Simulation summary

With DFT-HSE06, we obtain for vanadium incorporated on the silicon sublattice in Li$_2$CdSiS$_4$ [I$\bar{4}$] (substitution level 1/4) a calculated occupied-unoccupied gap of 1.920 eV, a total spin magnetic moment of the cell of 1 Bohr magnetons and a maximum spin magnetic moment on a single atom of 0.975 Bohr magnetons. Calculations on the neutral $\mathrm{Ti_{i}}$ defect in MgHfTi$_2$O$_7$ [C2] (simulation box of 33 atoms) with DD-RSH-CAM yield a calculated occupied-unoccupied gap of 3.571 eV, a total spin magnetic moment of the cell of 4 Bohr magnetons and a maximum spin magnetic moment on a single atom of 0.906 Bohr magnetons. With rev-vdW-DF2, we obtain for WSTe [P$\bar{6}$m2] a calculated occupied-unoccupied gap of 0.000 eV. Calculations on the neutral $\mathrm{O_{i}}$ defect in MgPbSn$_4$Se$_6$ [P2/m] (simulation box of 24 atoms) with DFT-PBEsol yield a calculated occupied-unoccupied gap of 0.000 eV.